First-principles data

iron palladium nickel nitride (FePdNi$_2$N) [P4/mmm, no. 123] was studied in DFT (PBEsol), where its density of states within about 0.4 eV of the Fermi level equals 0.985 states/eV per atom, its spin polarisation near the Fermi level equals -41.64 % and its largest spin moment on one atom equals 2.554 μB.

Within r2SCAN+SOC, substitutional silicon on the carbon site (site 2 of 4) in tungsten molybdenum carbide (W$_2$Mo$_5$C$_7$) [P-6m2, no. 187] (doped with 4.76% silicon) is found to have a density of states within about 0.4 eV of the Fermi level of 0.217 states/eV per atom.